With DFT-HSE06, we obtain for near-interfacial H_i defect in an a-Al2O3/a-InGa3Zn2O8 stack (host a-InGa3Zn2O8, depth from interface 2: 1.3 Å, bonded neighbors: 1 O at q = +1, 1 Ga and 1 In at q = -1) (remark: one site in one model; one charge is only metastable; the glass itself may hold the carrier; not converged with the cell's size; its depth differs with its charge; this method missed its lab check) a +1/-1 CTL referenced to the VBM of amorphous InGa3Zn2O8 of 3.81 eV, a depth of the (+1/-1) defect level below the conduction band edge of amorphous InGa3Zn2O8 of -0.95 eV, a +1/-1 CTL referenced to the VBM of amorphous Al2O3 of 3.43 eV and a depth of the (+1/-1) defect level below the conduction band edge of amorphous Al2O3 of 2.01 eV. With r²SCAN-D4//PBE0-D3(BJ), we obtain for the gas-phase reaction RuCpEt(CO)2 → RuCp(CO)2 + Et (remark: not checked against measurements) a DH_298 (bond dissociation enthalpy) of 203.4 kJ mol⁻¹. Calculations on F on O's site in amorphous In-Ga-Zn oxide (In:Ga:Zn = 4:1:1) (Fermi level at the conduction band minimum, against ½F2 and ½O2) with DFT-HSE06 (remark: a learned potential made the glass; not checked against measurements; some sites trap no further electrons) yield a std. dev. of formation energy over sites, q = +1 of 0.28 eV. Calculations on one H2O molecule in Si22C22O33H66 supercell representing low-k OSG (SiCOH) with one terminal methyl per Si (closest guest–host pair H···O at 2.10 Å, in one cell's bottleneck centred 1.41 Å from the nearest atom of the glass without the guest) with transition-state theory on r²SCAN+rVV10 (remark: not checked against measurements; the glass is a bond-switching model; uncertain by an order of magnitude or more; a real film may be far more permeable) yield a log10 permeability coefficient (mol m⁻¹ s⁻¹ Pa⁻¹) for that cell at 200 °C, dilute gas of -16.1 and a log10 permeability coefficient (mol m⁻¹ s⁻¹ Pa⁻¹) for that cell at 400 °C, dilute gas of -15.7. Calculations on gaseous VCp (name: (cyclopentadienyl)vanadium) with ωB97X-D3(BJ) yield a zero-point energy of 2.297 eV. With DFT-r2SCAN, we obtain for a Zn atom (neighbours O at 2.00, 2.00, 2.02, 2.05 and 2.44 Å; nearest metal Zn at 2.90 Å; 2.25 Å from the defect) at an O vacancy (charge +2; the missing O was bonded to 2 In and 2 Zn; nearest metals Zn at 2.3 Å, In at 2.4 Å, Zn at 2.5 Å, In at 2.6 Å and Zn at 3.0 Å) in amorphous In-Ga-Zn-O (In:Ga:Zn = 5:1:6) (remark: not checked against measurements; a learned potential made the glass; without the cell's charged background, about 0.2 eV higher per unit of positive charge; with the core hole its sign may differ) an initial-state Zn 1s core-level binding energy shift relative to the Zn average in the defect-free film of 0.37 eV and an initial-state chemical shift of the Zn 1s XPS binding energy from the same atom's defect-free value of 0.75 eV. Calculations on an adlayer of CH3CH(CH3)O on Al-terminated Al3Ti(110) (1.4 nm² cell) with rev-vdW-DF2 (remark: the surface itself rearranges; may be far too high, as forms that rebuild the surface were set aside) yield a work function at a coverage of 6.4 per nm² of 2.82 eV and a mean net charge per adsorbate from Bader analysis, coverage 6.4 per nm² of -0.94 e. Calculations on substitutional ruthenium on the aluminum site (Ru_{Al}) in corundum (Al2O3) (charge -1, defect conc. 1E20 cm-3, w/o free-carrier scattering) with PBEsol (partly with r²SCAN force constants) + T-matrix and Boltzmann transport (remark: the same calculation in r2SCAN missed its lab check on dopants that give free carriers; the defect's scattering is probably a little low) yield a κ_L (⊥ c, 300 K) of 27.4 W/mK and a lattice contribution to the thermal conductivity in the c direction at 300 K of 27.2 W/mK. With HISS, we obtain for substitutional selenium on the oxygen site (Se_{O}) in InGaZnO4 in No. 10 (cations ordered, O site, first shell of 2 Ga + 2 Zn with mean distance 2.03 Å, m_tot = 1 μB at q = +1 and 0 μB at q = 0, metastable (not lowest-energy) state at q = 0) (remark: one charge is never the lowest (negative U); such values missed their lab check) a reorganization energy in charge state +1, from the optimized geometry of charge state 0 of 0.82 eV, a Huang–Rhys factor on the q = +1 potential energy surface, starting from the q = 0 structure of 26, an effective vibrational quantum ħΩ at charge +1 along the generalized coordinate Q between charge states +1 and 0 of 25 meV, a reorganization energy in charge state 0, from the optimized geometry of charge state +1 of 0.92 eV, a Huang–Rhys factor on the q = 0 potential energy surface, starting from the q = +1 structure of 29 and an effective vibrational quantum ħΩ at charge 0 along the generalized coordinate Q between charge states +1 and 0 of 26 meV. Calculations on the reaction GeCl4(g) + H* → GeCl3* + HCl(g) (exchange with a surface group; the two bonds swap partners) at a surface Si atom on (2×1) phase of H-covered Si(001) (surface cell area 2.36 nm²) with ωB97M-V//r²SCAN+rVV10 with a CCSD(T) cluster correction (remark: not checked against measurements) yield an energy barrier measured from the adsorbed state of 1.91 eV, a ΔE_TS with reactants at infinite separation as reference of 1.50 eV, a backward barrier from the adsorbed products of 1.99 eV and an effective energy barrier including the desorption step (largest climb from any state to any later state) of 1.91 eV. Calculations on an ordered monolayer of the carboxylic acid C19H38O2 (R-COOH → RCOO* + ½ H2, R = octadecyl) on bare (111)-oriented gold surface (molecules packed at 4.58 per nm², 1 to a cell) with r²SCAN+rVV10 on rev-vdW-DF2 geometries (remark: this kind of calculation missed its lab check; such changes were mostly too negative; without the herringbone reconstruction) yield a work function shift ΔΦ on coating of -0.74 eV. Calculations on an O vacancy with 2 Al substituting for 2 neighboring Hf near the a-HfO2/a-In2O3 interface (0.0 Å into the a-HfO2 from interface 1) with DFT-HSE06 (remark: one site in one model; a metastable level; the defect moves or rebonds away from this site; a nearby site is lower; a lower state of another sort isn't counted; this method missed its lab check) yield a +1/0 CTL referenced to the VBM of amorphous In2O3 of 1.31 eV.